At the r2SCAN level, a neutral missing Sc atom (v_{Sc}) (next to 7 Ag, 1 Bi and 6 Sc) in BiAg5Sc6 [Immm] (supercell size: 24 atoms) shows a mean radial displacement of the defect's first coordination shell (positive outward) of 0.032 angstrom and a displacement d_max of the most displaced host atom of 0.713 angstrom.

At the r2SCAN level, Ag-site Pb (Pb_{Ag}) in AgMg3Ca2 [P63/mmc] (1/6 substitution) shows a cell length a of 6.104 angstrom, a lattice parameter c of 9.740 angstrom, an average nearest-neighbor distance at the 6-coordinate dopant site of 3.095 angstrom and a ΔV_atom/V_atom of 0.919 %.

At the r²SCAN+rVV10 level, a sheet of PbAt2 [P63mc] (4 layers) (remark: doubtful) shows a direction-averaged hole mass m_h (harmonic mean) of 4.667 m₀.

According to HSE06, a film, in (101) orientation, of Cu3AgPd2 (approx. thickness: 8 Å, orientation: {310} (parent cubic basis), substitution: Li for outermost Cu) has an E_vac − E_F of 3.6 eV.

According to r2SCAN, PtNbGe [Pnma] has a formation energy from the elements of -0.6 eV/atom.

According to r²SCAN+rVV10, the (110) surface of Cs2LiFeCl6 [Fm-3m] (14.1 Å film) (remark: not the ground state) has an E_vac − E_CBM of 5.5 eV.

At the HSE06 level, Zn17CdSe18 [Cm] shows a computed maximum gap around the Fermi energy of 2.261 eV and a computed energy of the lowest unoccupied state relative to the highest occupied state of 2.261 eV.

At the SOGGA level, the (100) facet of Ni5Pd7 [C2/m] (slab thickness = 5.4 Å) shows a magnetization M of 0.5 μB per atom.

At the r2SCAN level, Al-site Zr (Zr_{Al}) in rhombohedral AlBiO3 [R3c] (1/8 substitution) shows a ΔE_sub of 0.8 eV.

At the PBEsol level, the (001) surface of Ni8ZnSi2 [Immm] (10.6 Å film) shows a computed E_gap of 0.0 eV.

At the MACE-MPA-0 (machine-learned potential) level, the (100) facet of perovskite SnCdO3 (slab thickness = 11.2 Å) shows a surface energy σ of 1.1 J m⁻².

At the r²SCAN+rVV10 level, a neutral Ge vacancy (site 1 of 9) in Ge9Si7 [R3m] (48-atom cell, Ge-rich) (remark: doubtful) shows an E_form of 2.7 eV.

At the PBEsol level, a neutral missing Au atom (Va_{Au}) in AuCo2V2 [P4/mbm] (supercell size: 30 atoms) shows a near-Fermi-level density of states (DOS, window half-width ≈ 0.4 eV) of 1.001 states/eV per atom.

At the PBEsol+DMFT level, Ni2NbTe2Se [P21/m] shows a maximum dynamically screened moment of a d shell in the paramagnetic state of 0.117 μB, a largest equal-time local magnetic moment of any d shell of 1.738 μB and a quasiparticle mass enhancement of 1.299.

According to r²SCAN+SOC, the (010) surface of Hf2ZrRhAu2Al3 [Amm2] (11.6 Å film) (remark: doubtful: it includes the strain energy of another functional's geometry) has a surface energy σ of 2.1 J m⁻².

According to PET-MAD-S 1.6 (machine-learned potential), the (100) facet of Cu8P [I4/mmm] (slab thickness = 15.1 Å) has a surface energy σ of 1.6 J m⁻².

According to PBEsol+D3, Te-site Cl (Cl_{Te}) in In3SbTe2 [C2/m] (1/10 substitution) has a near-Fermi-level density of states (DOS, window half-width ≈ 0.4 eV) of 0.328 states/eV per atom.

According to TM, Mg3Ca [P63/mmc] has a cell volume per atom of 26 Å^3/atom.

At the r2SCAN level, vanadium-site Ta (Ta_{V}) in VNbS5 [P21/m] (1/4 substitution) shows a near-Fermi-level density of states (DOS, window half-width ≈ 0.4 eV) of 0.184 states/eV per atom, a DOS spin polarization near E_F of 43.31 %, a total spin moment per cell of 5.869 μB and a highest spin moment of any atom of 1.693 μB.

At the r2SCAN level, P-site Te (Te_{P}) (site 5 of 5) in Ga2InB2P5 [R3m] (1/15 substitution) shows a computed maximum gap around the Fermi energy of 0.259 eV and a computed energy of the lowest unoccupied state relative to the highest occupied state of 0.000 eV.

At the HSE03 level, the (100) facet of FeZr2Sc [Pnma] (slab thickness = 9.4 Å) shows a computed E_gap of 0.0 eV.

According to r2SCAN, Al-site Rh (Rh_{Al}) in NbAlSr2O6 [Fm-3m] (1/4 substitution) has a cell length a of 7.827 angstrom, an average nearest-neighbor distance at the 6-coordinate dopant site of 1.986 angstrom and a ΔV_atom/V_atom of 1.533 %.

According to r2SCAN, the (11-20) facet of TlRuF6 [R-3m] (slab thickness = 7.7 Å) has a surface energy σ of 0.1 J m⁻².

At the N12 level, AgCu2Fr3Sb2 [C2/m] shows a formation energy from the elements of -0.1 eV/atom.